First-principles data

low-density non-crystalline InGaZnO4 (mass density 5.24 g/cm³), O atom (bonded to 2 In, 1 Ga and 1 Zn at 1.83 to 2.36 Å), pristine structure from quench run 3 by r²SCAN (remark: such values missed their lab check; a learned potential made the glass) -> quadrupole coupling C_Q of ¹⁷O -2.52 MHz, field-gradient asymmetry η 0.56